Calculated properties

C₂GeSi [Cm, #8] by SCAN (remark: doubtful: it includes the strain energy of another functional's geometry) -> E_mix (ref. SiC and GeC, both P63mc) 8.070 meV/atom
C₄Ge₃Si [Cm, #8] by HSE -> E_mix (ref. SiC and GeC, both P63mc) 9.603 meV/atom